Simulation summary

Task: estimate the ωB97M-V/SMD//B3LYP-D4 result for HF attack on the germanium model cluster Ge(GeH₃)(OH)₂-GeH₃ with Ge–Ge bond rupture in aqueous solution (explicit solvation by 4 further H2O, 1 mol dm⁻³ etchant, by an associative mechanism) (remark: this method missed its lab check).
Answer: electronic energy of the reactant complex relative to the isolated reactants -49.2 kJ mol⁻¹, relative electronic energy of TS1 (Ge–F formation and 2 H transfers, separated reactants taken as zero) -12.7 kJ mol⁻¹, electronic energy of INT1 (adduct) relative to the isolated reactants -19.5 kJ mol⁻¹, relative electronic energy of TS2 (Ge–Ge scission, separated reactants = 0) 57.8 kJ mol⁻¹, ΔEel(separated reactants → IM2, bond broken and new group on the central atom) 56.9 kJ mol⁻¹ and electronic energy of the third transition state (hydrogen transfer) with respect to the separated reactants 66.0 kJ mol⁻¹

Task: estimate the ωB97M-V/SMD//B3LYP-D4 result for neutral Si–O bond hydrolysis in Si(OSiH₃)F₂–OSiH₃ (SiO₂ cluster model) in water (associative mechanism, in pure water, 4 extra water molecules treated explicitly) (remark: this method missed its lab check).
Answer: electronic energy of the reactant complex relative to the isolated reactants -33.2 kJ mol⁻¹, electronic energy change from the separated reactants to the first transition state (forming the Si-O bond) -25.3 kJ mol⁻¹, electronic energy of INT1 (adduct) relative to the isolated reactants -41.7 kJ mol⁻¹, Eel(TS2, H transfer) − Eel(separated reactants) -32.0 kJ mol⁻¹, electronic energy change on forming the second intermediate (an adduct) from the isolated reactants -47.0 kJ mol⁻¹ and relative electronic energy of TS3 (transfer of 2 H, separated reactants = 0) -19.1 kJ mol⁻¹

Q: What does ωB97M-V/SMD//B3LYP-D4 give for the aqueous oxidation of the Ge-Ge bond of Ge(OH)2-Ge on an edge of a ten-atom cage cut from germanium and capped with H, as on a (100) face (a cluster model of germanium) by peracetic acid (3 extra explicit H2O, [etchant] = 1 M, multistep oxidation pathway) (remark: this method missed its lab check)?
A: The electronic energy of the reactant complex relative to the isolated reactants is -47.8 kJ mol⁻¹, the relative electronic energy of TS1 (Ge–O formation and 2 H transfers, separated reactants taken as zero) is 6.4 kJ mol⁻¹, the electronic energy of INT1 (adduct) relative to the isolated reactants is -6.8 kJ mol⁻¹, the Eel(TS2, H transfer) − Eel(separated reactants) is -0.2 kJ mol⁻¹, the electronic energy change on forming the second intermediate (an adduct) from the isolated reactants is -43.2 kJ mol⁻¹ and the electronic energy of the exit-channel complex relative to the separated-reactant asymptote is -432.3 kJ mol⁻¹.

Task: estimate the ωB97M-V/SMD//B3LYP-D4 result for aqueous Sn-O scission with HF₂⁻ as the etching species (Sn(OH)₂F-OSn(OH)₃ cluster for SnO₂) (3 additional explicit water molecules, 1 M etchant, pathway in which the metal first binds the incoming group) (remark: this method missed its lab check; includes the metal's uptake of water; the metal may hold too few waters; forms with a further bridge, which can be much lower, were left out).
Answer: electronic energy of the reactant complex relative to the isolated reactants -184.0 kJ mol⁻¹, electronic energy change from the isolated reactants to the first TS (tin–fluorine bond formation and hydrogen transfer) -166.0 kJ mol⁻¹, ΔE_elec of Int1 (incoming non-aqua ligand coordinated to the metal, bond not yet cleaved) relative to infinitely separated reactants -224.7 kJ mol⁻¹, TS2 electronic energy relative to separated reactants (Sn-F bond forming, H transfer) -179.7 kJ mol⁻¹, IM2 electronic energy vs. isolated reactants (non-water ligand added to metal, target bond unbroken) -262.6 kJ mol⁻¹ and electronic energy of the third transition state relative to the separated reactants (Sn-O forms and Sn-O breaks) -186.0 kJ/mol

Q: What does ωB97M-V/SMD//B3LYP-D4 give for the aqueous cleavage of the Si-N bond of Si(CH3)2(NH2)-NHSiH3 (a cluster model of SiCN) by water (3 further explicit waters, in pure water, associative path) (remark: this method missed its lab check)?
A: The electronic energy of the reactant complex relative to the isolated reactants is -32.7 kJ mol⁻¹, the Eel(adduct intermediate) − Eel(separated reactants) is -53.2 kJ mol⁻¹, the electronic energy of the second transition state (Si–N bond breaking with 2 hydrogen transfers) with respect to the isolated reactants is -0.8 kJ mol⁻¹ and the electronic energy of the exit-channel complex relative to the separated-reactant asymptote is -66.4 kJ mol⁻¹.

Task: estimate the ωB97M-V/SMD//B3LYP-D4 result for the aqueous cleavage of the B-O bond of B(OH)2-OSi(OH)3 (a cluster model of borosilicate glass) by HF (4 further explicit waters, etchant at 1 mol/L, associative path) (remark: this method missed its lab check).
Answer: electronic energy of the reactant complex relative to the isolated reactants -54.0 kJ mol⁻¹, electronic energy change from the separated reactants to the first transition state (forming the B-F bond) -27.5 kJ mol⁻¹, electronic energy of INT1 (adduct) relative to the isolated reactants -58.7 kJ mol⁻¹, Eel(TS2, H transfer) − Eel(separated reactants) -34.3 kJ mol⁻¹, electronic energy change on forming the second intermediate (an adduct) from the isolated reactants -40.3 kJ mol⁻¹ and electronic energy of TS3 (B-O bond cleavage) relative to the separated reactants -38.3 kJ mol⁻¹

Task: estimate the ωB97M-V/SMD//B3LYP-D4 result for aqueous Si-Ge scission with HF₂⁻ as the etching species (Si(GeH₃)(OH)₂-GeH₃ cluster for SiGe) (explicit solvation by 2 further H2O, 1 mol dm⁻³ etchant, by an associative mechanism) (remark: this method missed its lab check).
Answer: electronic energy of the reactant complex relative to the isolated reactants -43.9 kJ mol⁻¹, electronic energy change from the separated reactants to the first transition state (forming the Si-F bond) -12.5 kJ mol⁻¹, electronic energy of INT1 (adduct) relative to the isolated reactants -33.5 kJ mol⁻¹, electronic energy of the silicon–germanium bond cleavage transition state (TS2) referenced to the infinitely separated reactants -23.2 kJ mol⁻¹, ΔEel(separated reactants → IM2, bond broken and new group on the central atom) -39.9 kJ mol⁻¹ and relative electronic energy of TS3 (transfer of 3 H, separated reactants = 0) -20.4 kJ mol⁻¹

Task: estimate the ωB97M-V/SMD//B3LYP-D4 result for the Si-O bond-breaking step in wet etching of a silylated oxide or low-k film by aqueous HF₂⁻ (cluster model Si(C₂H₅)(CH₃)₂-OSiH₃) (explicit solvation by 3 further H2O, 1 mol dm⁻³ etchant, by an associative mechanism) (remark: this method missed its lab check).
Answer: electronic energy of the reactant complex relative to the isolated reactants -27.6 kJ mol⁻¹, electronic energy change from the separated reactants to the first transition state (forming the Si-F bond) 21.5 kJ mol⁻¹, Eel(adduct intermediate) − Eel(separated reactants) 15.6 kJ mol⁻¹, electronic energy ΔEel of the second TS (H transfer with rupture of the Si–O bond) referenced to the infinitely separated reactants 23.7 kJ mol⁻¹ and electronic energy of the exit-channel complex relative to the separated-reactant asymptote -31.6 kJ mol⁻¹

Task: estimate the ωB97M-V/SMD//B3LYP-D4 result for HF attack on a TaO(OH)₂-OTaO(OH)₂ cluster representing Ta₂O₅ with Ta–O bond rupture in aqueous medium (no added explicit water, 1 mol L⁻¹ etchant, pathway initiated by coordination of the incoming group at the metal) (remark: this method missed its lab check; includes the metal's uptake of water; the metal may hold too few waters; forms with a further bridge, which can be much lower, were left out).
Answer: electronic energy of the reactant complex relative to the isolated reactants -37.2 kJ mol⁻¹, electronic energy change from the isolated reactants to the first TS (tantalum–fluorine bond formation and hydrogen transfer) -44.6 kJ mol⁻¹, INT electronic energy vs. separated reactants (non-water ligand added to metal, target bond unbroken) -110.5 kJ mol⁻¹, electronic energy of the tantalum–oxygen bond cleavage transition state (TS2) referenced to the infinitely separated reactants -42.8 kJ mol⁻¹ and electronic energy of the exit-channel complex relative to the separated-reactant asymptote -51.7 kJ mol⁻¹

Task: estimate the ωB97M-V/SMD//B3LYP-D4 result for aqueous Ti-O scission with OH⁻ as the etching species (Ti(OH)₃-OTi(OH)₃ cluster for TiO₂) (hydrolysis route, +1 explicit H2O, 1 M etchant) (remark: this method missed its lab check; includes the metal's uptake of water; the metal may hold too few waters; with so few waters the separated reactants lie too high, so the etchant seems too reactive; forms with a further bridge, which can be much lower, were left out).
Answer: electronic energy of the reactant complex relative to the isolated reactants -139.5 kJ mol⁻¹, classical barrier height for Ti–O bond rupture relative to separated reactants -102.0 kJ mol⁻¹ and electronic energy of the exit-channel complex relative to the separated-reactant asymptote -108.8 kJ mol⁻¹

Q: What does ωB97M-V/SMD//B3LYP-D4 give for the aqueous cleavage of the Sc-O bond of ScCl2(H2O)-OSc(OH)2(H2O) (a cluster model of Sc2O3) by H3PO4 (3 further explicit waters, etchant at 1 mol/L, a path on which the metal first binds the new group) (remark: this method missed its lab check; includes the metal's uptake of water; the metal may hold too few waters; forms with a further bridge, which can be much lower, were left out)?
A: The electronic energy of the reactant complex relative to the isolated reactants is -192.4 kJ mol⁻¹, the electronic energy change from the separated reactants to the first transition state (forming the Sc-O bond) is -188.6 kJ mol⁻¹, the ΔE_elec of Int1 (incoming non-aqua ligand coordinated to the metal, bond not yet cleaved) relative to infinitely separated reactants is -252.4 kJ mol⁻¹, the Eel(TS2, H transfer) − Eel(separated reactants) is -227.6 kJ mol⁻¹, the IM2 electronic energy vs. isolated reactants (non-water ligand added to metal, target bond unbroken) is -227.3 kJ mol⁻¹ and the electronic energy of TS3 (Sc-O bond cleavage) relative to the separated reactants is -216.4 kJ mol⁻¹.

Task: estimate the ωB97M-V/SMD//B3LYP-D4 result for the oxidation of Si(OH)-H at its Si-H bond, on an edge of an H-capped ten-atom cage cluster of silicon mimicking the (100) face, by H₂O₂ with HCl in aqueous solution (3 extra waters included explicitly, relative to the preassociated etchant at 1 M, multistep oxidation path) (remark: this method missed its lab check).
Answer: electronic energy of the reactant complex relative to the isolated reactants -42.5 kJ mol⁻¹, electronic energy change from the isolated reactants to the first TS (silicon–oxygen bond formation and hydrogen transfer) -11.5 kJ mol⁻¹, electronic energy of INT1 (adduct) relative to the isolated reactants -18.0 kJ mol⁻¹, Eel(TS2, H transfer) − Eel(separated reactants) -11.7 kJ mol⁻¹, electronic energy change on forming the second intermediate (an adduct) from the isolated reactants -13.3 kJ mol⁻¹ and electronic energy of the third transition state relative to the separated reactants (H-O forms, Si-H breaks, O-O breaks and 2 H transfers) 55.6 kJ/mol

Task: estimate the ωB97M-V/SMD//B3LYP-D4 result for aqueous Si-Ge scission with OH⁻ as the etching species (Si(GeH₃)(OH)₂-GeH₃ cluster for SiGe) (cluster-continuum, 1 added explicit waters, etchant at 1 M, addition–elimination via an adduct) (remark: this method missed its lab check; with so few waters the separated reactants lie too high, so the etchant seems too reactive).
Answer: electronic energy of the reactant complex relative to the isolated reactants -86.6 kJ mol⁻¹, relative electronic energy of TS1 (Si–O formation and 2 H transfers, separated reactants taken as zero) -34.0 kJ mol⁻¹, electronic energy of INT1 (adduct) relative to the isolated reactants -86.4 kJ mol⁻¹, electronic energy of the silicon–germanium bond cleavage transition state (TS2) referenced to the infinitely separated reactants -84.1 kJ mol⁻¹, ΔEel(separated reactants → IM2, bond broken and new group on the central atom) -123.6 kJ mol⁻¹ and electronic energy of the third transition state (hydrogen transfer) with respect to the separated reactants -84.8 kJ mol⁻¹

Task: estimate the ωB97M-V/SMD//B3LYP-D4 result for the aqueous cleavage of the Si-Si bond of SiH2(OH)-SiH3 (a cluster model of silicon) by HF2⁻ with NH4⁺ (3 further explicit waters, etchant at 1 mol/L, its parts already together, associative path) (remark: this method missed its lab check).
Answer: electronic energy of the reactant complex relative to the isolated reactants -27.9 kJ mol⁻¹, electronic energy of INT1 (adduct) relative to the isolated reactants -43.5 kJ mol⁻¹, electronic energy of the second transition state (formation of the Si–F bond) with respect to the isolated reactants -4.2 kJ mol⁻¹, electronic energy change on forming the second intermediate (an adduct) from the isolated reactants -21.1 kJ mol⁻¹, electronic energy of the third transition state relative to the separated reactants (Si-Si breaks) 4.3 kJ/mol and relative electronic energy of intermediate 3 (bond cleaved, new group bound to the central atom) vs. separated reactants -14.1 kJ mol⁻¹

Task: estimate the ωB97M-V/SMD//B3LYP-D4 result for the aqueous cleavage of the Si-As bond of SiH2(OH)-AsH2 (a cluster model of arsenic-doped silicon) by F⁻ with NH4⁺ (reactants plus 3 explicit H2O, preformed etchant complex conc. 1 M, associative mechanism) (remark: this method missed its lab check).
Answer: electronic energy of the reactant complex relative to the isolated reactants -43.7 kJ mol⁻¹, electronic energy change from the separated reactants to the first transition state (forming the Si-F bond) -21.0 kJ mol⁻¹, electronic energy of INT1 (adduct) relative to the isolated reactants -33.8 kJ mol⁻¹, electronic energy of the silicon–arsenic bond cleavage transition state (TS2) referenced to the infinitely separated reactants -26.5 kJ mol⁻¹, ΔEel(separated reactants → IM2, bond broken and new group on the central atom) -31.0 kJ mol⁻¹ and electronic energy of the third transition state (hydrogen transfer) with respect to the separated reactants -16.3 kJ mol⁻¹

Q: What does ωB97M-V/SMD//B3LYP-D4 give for the NH₃-aided aqueous reaction of water with the SiGe model cluster Si(OH)₃-GeH₃ that breaks the Si–Ge bond (explicit solvation by 3 further H2O, 1 mol dm⁻³ etchant, by an associative mechanism) (remark: this method missed its lab check)?
A: The electronic energy of the reactant complex relative to the isolated reactants is -51.1 kJ mol⁻¹, the electronic energy change from the separated reactants to the first transition state (forming the Si-O bond) is -12.5 kJ mol⁻¹, the electronic energy of INT1 (adduct) relative to the isolated reactants is -16.5 kJ mol⁻¹, the Eel(TS2, H transfer) − Eel(separated reactants) is -14.2 kJ mol⁻¹, the electronic energy change on forming the second intermediate (an adduct) from the isolated reactants is -40.3 kJ mol⁻¹ and the electronic energy of TS3 (Si-Ge bond cleavage) relative to the separated reactants is -31.3 kJ mol⁻¹.

Task: estimate the ωB97M-V/SMD//B3LYP-D4 result for the aqueous cleavage of the Si-Ge bond of Si(GeH3)2(OH)-GeH3 (a cluster model of SiGe) by OH⁻ with N(CH3)4⁺ (3 further explicit waters, etchant at 1 mol/L, its parts already together, associative path) (remark: this method missed its lab check).
Answer: electronic energy of the reactant complex relative to the isolated reactants -92.9 kJ mol⁻¹, electronic energy change from the separated reactants to the first transition state (forming the Si-O bond) -39.0 kJ mol⁻¹, electronic energy of INT1 (adduct) relative to the isolated reactants -76.2 kJ mol⁻¹, ΔEel(separated reactants → IM2, bond broken and new group on the central atom) -95.1 kJ mol⁻¹, electronic energy of the third transition state (hydrogen transfer) with respect to the separated reactants -70.7 kJ mol⁻¹ and electronic energy of the exit-channel complex relative to the separated-reactant asymptote -150.2 kJ mol⁻¹

Task: estimate the ωB97M-V/SMD//B3LYP-D4 result for H₃PO₄-promoted Si–N hydrolysis of the silicon nitride model cluster SiF₃-NHSiF₃ in water (explicit solvation by 3 further H2O, 1 mol dm⁻³ etchant, by an associative mechanism) (remark: this method missed its lab check).
Answer: electronic energy of the reactant complex relative to the isolated reactants -34.9 kJ mol⁻¹, electronic energy of INT1 (adduct) relative to the isolated reactants -63.6 kJ mol⁻¹, TS2 electronic energy relative to separated reactants (Si-O bond forming, H transfer) -45.0 kJ mol⁻¹, electronic energy change on forming the second intermediate (an adduct) from the isolated reactants -74.2 kJ mol⁻¹, relative electronic energy of TS3 (transfer of 2 H, separated reactants = 0) -45.9 kJ mol⁻¹ and electronic energy of INT3 (adduct) relative to the separated reactants -99.6 kJ mol⁻¹

Task: estimate the ωB97M-V/SMD//B3LYP-D4 result for the aqueous oxidation of the Si-Si bond of SiF3-SiH2BH3⁻ (a cluster model of boron-doped silicon) by H2O2 (3 extra explicit H2O, [etchant] = 1 M, multistep oxidation pathway) (remark: this method missed its lab check).
Answer: electronic energy of the reactant complex relative to the isolated reactants -25.3 kJ mol⁻¹, electronic energy change from the isolated reactants to the first TS (silicon–oxygen bond formation and hydrogen transfer) -0.1 kJ mol⁻¹, Eel(adduct intermediate) − Eel(separated reactants) 0.3 kJ mol⁻¹, ΔE(TS2) relative to separated reactants, Si-O formation with Si-Si and O-O cleavage and H transfer 27.9 kJ mol⁻¹ and electronic energy of the exit-channel complex relative to the separated-reactant asymptote -553.1 kJ mol⁻¹

Task: estimate the ωB97M-V/SMD//B3LYP-D4 result for the aqueous cleavage of the Si-Ge bond of Si(GeH3)(OH)2-GeH3 (a cluster model of SiGe) by water (6 further explicit waters, in pure water, associative path) (remark: this method missed its lab check).
Answer: electronic energy of the reactant complex relative to the isolated reactants -53.0 kJ mol⁻¹, electronic energy change from the separated reactants to the first transition state (forming the Si-O bond) -0.6 kJ mol⁻¹, electronic energy of INT1 (adduct) relative to the isolated reactants -6.8 kJ mol⁻¹, electronic energy ΔEel of the second TS (H transfer with rupture of the Si–Ge bond) referenced to the infinitely separated reactants 6.1 kJ mol⁻¹, ΔEel(separated reactants → IM2, bond broken and new group on the central atom) -9.3 kJ mol⁻¹ and electronic energy of the third transition state (hydrogen transfer) with respect to the separated reactants -9.6 kJ mol⁻¹

Task: estimate the ωB97M-V/SMD//B3LYP-D4 result for aqueous-phase H₃PO₄ attack cleaving the W–N linkage of the WO₂(OH)-NHWO₂OH cluster representing an oxidized tungsten nitride surface (3 additional explicit water molecules, 1 M etchant, pathway in which the metal first binds the incoming group) (remark: this method missed its lab check; includes the metal's uptake of water; the metal may hold too few waters; forms with a further bridge, which can be much lower, were left out).
Answer: electronic energy of the reactant complex relative to the isolated reactants -132.2 kJ mol⁻¹, electronic energy change from the isolated reactants to the first TS (tungsten–oxygen bond formation and hydrogen transfer) -106.1 kJ mol⁻¹, ΔE_elec of Int1 (incoming non-aqua ligand coordinated to the metal, bond not yet cleaved) relative to infinitely separated reactants -166.6 kJ mol⁻¹, electronic energy of the second transition state (formation of the W–O bond) with respect to the isolated reactants -140.3 kJ mol⁻¹, IM2 electronic energy vs. isolated reactants (non-water ligand added to metal, target bond unbroken) -156.6 kJ mol⁻¹ and electronic energy of the exit-channel complex relative to the separated-reactant asymptote -208.0 kJ mol⁻¹

Task: estimate the ωB97M-V/SMD//B3LYP-D4 result for the aqueous cleavage of the Si-H bond of SiH-H on an edge of a ten-atom cage cut from silicon and capped with H, as on a (100) face (a cluster model of silicon) by HF with H3O⁺ (3 further explicit waters, etchant at 1 mol/L, its parts already together, direct path with no adduct) (remark: this method missed its lab check).
Answer: electronic energy of the reactant complex relative to the isolated reactants -23.8 kJ mol⁻¹, relative electronic energy of the saddle point, Si-F formation, Si-H rupture and 3 H transfers, referenced to the infinitely separated reactants 41.2 kJ mol⁻¹ and electronic energy of the exit-channel complex relative to the separated-reactant asymptote -75.0 kJ mol⁻¹

Q: What does ωB97M-V/SMD//B3LYP-D4 give for the aqueous cleavage of the Si-O bond of SiH2(SiH3)-OH (a cluster model of silicon) by acid hydrolysis with H3O⁺ (3 further explicit waters, etchant at 1 mol/L, associative path) (remark: this method missed its lab check; probably too high, as the hydronium must stay beside the bond)?
A: The electronic energy of the reactant complex relative to the isolated reactants is -30.5 kJ mol⁻¹, the electronic energy change from the isolated reactants to the first TS (silicon–oxygen bond formation and hydrogen transfer) is -1.9 kJ mol⁻¹, the Eel(adduct intermediate) − Eel(separated reactants) is -12.5 kJ mol⁻¹, the electronic energy ΔEel of the second TS (H transfer with rupture of the Si–O bond) referenced to the infinitely separated reactants is -6.3 kJ mol⁻¹ and the electronic energy of the exit-channel complex relative to the separated-reactant asymptote is -30.2 kJ mol⁻¹.

Q: What does ωB97M-V/SMD//B3LYP-D4 give for peroxyacetic acid oxidation of the Si-Si bond in SiF₃-Si(SiH₃)₂GeH₃, a cluster model of SiGe, in water (3 extra explicit H2O, [etchant] = 1 M, multistep oxidation pathway) (remark: this method missed its lab check)?
A: The electronic energy of the reactant complex relative to the isolated reactants is -35.8 kJ mol⁻¹, the electronic energy change from the isolated reactants to the first TS (silicon–oxygen bond formation and hydrogen transfer) is -25.2 kJ mol⁻¹, the Eel(adduct intermediate) − Eel(separated reactants) is -43.8 kJ mol⁻¹, the ΔE(TS2) relative to separated reactants, Si-O formation with Si-Si and O-O cleavage and H transfer is -18.3 kJ mol⁻¹ and the electronic energy of the exit-channel complex relative to the separated-reactant asymptote is -566.0 kJ mol⁻¹.

Task: estimate the ωB97M-V/SMD//B3LYP-D4 result for Mo–N bond cleavage in MoO₂(OH)-NHMoO₂OH (a cluster model of an oxidized molybdenum nitride surface) by OH⁻ in aqueous solution (1 M etchant, +3 explicit H2O, hydrolytic cleavage) (remark: this method missed its lab check; includes the metal's uptake of water; the metal may hold too few waters; forms with a further bridge, which can be much lower, were left out).
Answer: electronic energy of the reactant complex relative to the isolated reactants -187.5 kJ mol⁻¹, classical barrier height for Mo–N bond rupture relative to separated reactants -167.2 kJ mol⁻¹ and electronic energy of the exit-channel complex relative to the separated-reactant asymptote -251.0 kJ mol⁻¹

Task: estimate the ωB97M-V/SMD//B3LYP-D4 result for Ge–O bond cleavage in Ge(OH)₃-OGe(OH)₃ (a cluster model of GeO₂) by F⁻ in aqueous solution (no explicit water beyond the model, etchant concentration 1 mol·L⁻¹, associative mechanism) (remark: this method missed its lab check; with so few waters the separated reactants lie too high, so the etchant seems too reactive).
Answer: electronic energy of the reactant complex relative to the isolated reactants -90.6 kJ mol⁻¹, electronic energy change from the separated reactants to the first transition state (forming the Ge-F bond) -89.6 kJ mol⁻¹, Eel(adduct intermediate) − Eel(separated reactants) -118.6 kJ mol⁻¹ and electronic energy of the exit-channel complex relative to the separated-reactant asymptote -62.4 kJ mol⁻¹

Task: estimate the ωB97M-V/SMD//B3LYP-D4 result for H₃PO₄ attack on a Si(OH)₂F-OSiH₃ cluster representing SiO₂ with Si–O bond rupture in aqueous medium (explicit solvation by 2 further H2O, 1 mol dm⁻³ etchant, by an associative mechanism) (remark: this method missed its lab check).
Answer: electronic energy of the reactant complex relative to the isolated reactants -47.7 kJ mol⁻¹, electronic energy change from the separated reactants to the first transition state (forming the Si-O bond) -30.2 kJ mol⁻¹, electronic energy of INT1 (adduct) relative to the isolated reactants -43.6 kJ mol⁻¹, Eel(TS2, H transfer) − Eel(separated reactants) -8.2 kJ mol⁻¹, electronic energy change on forming the second intermediate (an adduct) from the isolated reactants -13.4 kJ mol⁻¹ and electronic energy of TS3 (Si-O bond cleavage) relative to the separated reactants -10.8 kJ mol⁻¹

Task: estimate the ωB97M-V/SMD//B3LYP-D4 result for aqueous-phase Zn–O bond scission by H₃PO₄ in the Zn(OH)(H₂O)₂–OSn(OH)₃ cluster model of In-, Ga-, Zn- or Sn-based oxides (IGZO, ITO, etc.) (3 additional explicit water molecules, 1 M etchant, pathway in which the metal first binds the incoming group) (remark: this method missed its lab check; includes the metal's uptake of water; the metal may hold too few waters; forms with a further bridge, which can be much lower, were left out).
Answer: electronic energy of the reactant complex relative to the isolated reactants -207.3 kJ mol⁻¹ and electronic energy of the exit-channel complex relative to the separated-reactant asymptote -213.8 kJ mol⁻¹